DFT (PBEsol) gives K3ScH4F2 (P-1) (remark: doubtful) a directional harmonic mean hole mass ⟨1/m_h*⟩⁻¹ of 1.810 m0.